Calculated properties

Crystal  Symmetry  System  Theory  Remark  Result
Sn3S3Se2Te  R3, no. 146  -  PET-OMAD-S+D3(BJ) (machine-learned potential)  doubtful: it relaxed to a cell whose proportions differ from the given one's by over 8%  minimum optical phonon frequency ω_min at the Γ point (imaginary modes negative) 61.63 cm⁻¹
GaAlB2P4  Pm, no. 6  -  DFT-PBEsol  -  minimum optical phonon frequency ω_min at the Γ point (imaginary modes negative) 76.13 cm⁻¹
YCdGa  P63mc, no. 186  at p = 4 GPa  DFT (r2SCAN)  -  minimum optical phonon frequency ω_min at the Γ point (imaginary modes negative) 102.8 cm⁻¹
B5PAs2Sb2  Imm2, no. 44  -  hybrid DFT (HSE06)  -  minimum optical phonon frequency ω_min at the Γ point (imaginary modes negative) 102.7 cm⁻¹
CaBi2ZrO6  R3, no. 146  at p = 1.5 GPa  DFT (r2SCAN)  -  minimum optical phonon frequency ω_min at the Γ point (imaginary modes negative) 75.26 cm⁻¹; average high-frequency dielectric constant 5.178; long-wavelength index of refraction (isotropic average) 2.276; extraordinary minus ordinary refractive index -0.071
CaSn2O5  C2/c, no. 15  -  r2SCAN+D3(BJ)-ATM  -  minimum optical phonon frequency ω_min at the Γ point (imaginary modes negative) -75.10 cm⁻¹; average high-frequency dielectric constant 3.742; long-wavelength index of refraction (isotropic average) 1.934
WO2  Fm-3m  -1% biaxial strain in the (001) plane  hybrid DFT (HSE06)  -  minimum optical phonon frequency ω_min at the Γ point (imaginary modes negative) -178.9 cm⁻¹
Ba2LaNbO6  C2/m  +1% uniaxial strain along [010]  DFT-PBEsol  -  minimum optical phonon frequency ω_min at the Γ point (imaginary modes negative) 55.32 cm⁻¹; average high-frequency dielectric constant 4.932; long-wavelength index of refraction (isotropic average) 2.221
InB3As2SbP  Pm, no. 6  -  DFT (r2SCAN)  -  minimum optical phonon frequency ω_min at the Γ point (imaginary modes negative) 67.35 cm⁻¹
ZnInAlSeTe3  P1, no. 1  -  SevenNet-l3i5 (machine-learned potential)  -  minimum optical phonon frequency ω_min at the Γ point (imaginary modes negative) 57.96 cm⁻¹
NaRa2O6Br  Fm-3m, no. 225  -  optB88-vdW  -  minimum optical phonon frequency ω_min at the Γ point (imaginary modes negative) 92.99 cm⁻¹
CdAsP  C2  -  PET-MAD-S 1.6 (machine-learned potential)  -  minimum optical phonon frequency ω_min at the Γ point (imaginary modes negative) 58.48 cm⁻¹; lattice thermal conductivity at room temperature, averaged over x, y and z 3.492 W/(m K); directionally averaged lattice thermal conductivity at room temperature without isotope scattering 3.531 W/(m K)
NiRh2Ga3  P4/mmm, no. 123  -  DFT-PBEsol  -  minimum optical phonon frequency ω_min at the Γ point (imaginary modes negative) 81.68 cm⁻¹; phonon-limited in-plane resistivity ρ_ab at room temperature 24.00 μΩ-cm; c-axis electron-phonon resistivity at room temperature 31.56 μΩ-cm; electron-phonon coupling parameter 0.523; electron mean free path (EMFP) at room temperature 7.203 nm
WMoSi2C4  P3m1, no. 156  +1% [0001] uniaxial strain  DFT-PBEsol  -  minimum optical phonon frequency ω_min at the Γ point (imaginary modes negative) 70.81 cm⁻¹
Ta4Au  I4/m, no. 87  -  EAM (force field)  doubtful: it relaxed to a cell whose proportions differ from the given one's by over 8%  minimum optical phonon frequency ω_min at the Γ point (imaginary modes negative) 88.90 cm⁻¹
CuScSe2  Pmm2  at 0.5 GPa  rVV10  -  minimum optical phonon frequency ω_min at the Γ point (imaginary modes negative) 109.5 cm⁻¹